DFT results

Ag segregated at the Σ5 (210)[001] symmetric tilt grain boundary in bcc Mo, one segregated atom for every 0.89 nm² of boundary | RPBE (remark: the same calculation in r2SCAN missed its lab check) | segregation energy at the preferred site with respect to the substitutional position in bulk Mo (negative = exothermic) -1.14 eV